Simulation summary

At the r²SCAN+rVV10 level, a 5-layer stack of WSe2 in AbA CaC BcB CaC AbA stacking (sites lettered from the bottom, anions in capitals) shows a spacing between the facing atomic planes of layers 1 and 2 (from the bottom) of 3.276 Å, a spacing between the facing atomic planes of layers 2 and 3 (from the bottom) of 3.269 Å, a spacing between the facing atomic planes of layers 3 and 4 (from the bottom) of 3.269 Å and a spacing between the facing atomic planes of layers 4 and 5 (from the bottom) of 3.276 Å.